Crystal & Space group & Case & Functional & Remark & Magnetic moment [Bohr magnetons per atom] \\
\hline
NiPbF$_6$ & R-3, rhombohedral & (10-10) face, 4.5 Å thin film & r2SCAN & - & 0.25 \\
EuGa & C2/m & (001) surface, 5.2 Å film & r2SCAN & - & 3.60 \\
VPt$_2$S$_4$Te$_2$ & C2/m, monoclinic & nanosheet, 2-layer & HISS & - & 0.17 \\
VRh2Ga & I4/mmm & (100) surface, 3.9 Å film & r2SCAN & - & 0.39 \\
VAlF5 & Immm & (001) surface, 7.6 Å film & HSE06 & - & 0.43 \\
Zr$_2$Ti$_2$CrN$_5$ & I4mm, tetragonal & (110) face, 8.7 Å thin film & HSE06 & not the ground state & 0.26 \\
YCo3Ir2 & P6/mmm & - & PBEsol & - & 0.83 \\
Ni4Cu & C2/m & - & r2SCAN & - & 0.53 \\
Eu (europium) & P6$_3$/mmc, hexagonal & (10-10) face, 9.9 Å thin film & r2SCAN & - & 8.12 \\
Co$_3$PtNi$_2$ & - & (001) thin film, ~10 Å thick & rev-vdW-DF2 & - & 1.18 \\
FeTeO$_3$F & P2$_1$/c, monoclinic & - & PBEsol & not the ground state & 0.83 \\
Ni2Cu & C2/c & (010) surface, 8.6 Å film & HSE06 & doubtful: the cells may be in different spin or electronic states, so their differences needn't come from the stated change & 0.56 \\
VWMoGe$_6$ & Fmm2, orthorhombic & (100) face, 7.0 Å thin film & MS0 & - & 0.27 \\
CoNiGe & Pmc2$_1$, orthorhombic & (110) face, 10.0 Å thin film & PBEsol & - & 0.19 \\
InCrS$_3$ & Cmc2$_1$, orthorhombic & - & r2SCAN & - & 0.60 \\
inverse trirutile Cr$_2$TeO$_6$ & - & (001) face, 9.1 Å thin film & HSE06 & doubtful: the cell's symmetry or starting geometry may have kept it from a lower structure & 0.44 \\
Cs$_2$NaCrF$_6$ & Fm-3m, cubic & (110) face, 6.1 Å thin film & HSEsol & - & 0.30 \\
Rb$_3$TiCl$_6$ & R-3, rhombohedral & - & HSE06 & - & 0.10 \\
VTeI & P2$_1$/m, monoclinic & - & rSCAN & - & 0.67 \\
Sn$_2$NiF$_6$ & P-3, trigonal & (10-10) face, 10.1 Å thin film & PBEsol+U & - & 0.22 \\
Fe5Co & P-3m1 & (11-20) surface, 7.9 Å film & HSE12s & - & 2.82 \\
L12 VNi$_3$ & Pm-3m, cubic & - & r2SCAN & - & 0.28 \\
(10-11)-oriented Ge6Mn6Y surface & P6/mmm, #191 & film 11.6 angstroms in thickness & r2SCAN & - & 1.34 \\
FeBi$_2$F$_8$ & C2/m, monoclinic & (001) face, 8.8 Å thin film & r2SCAN+rVV10 & - & 0.36 \\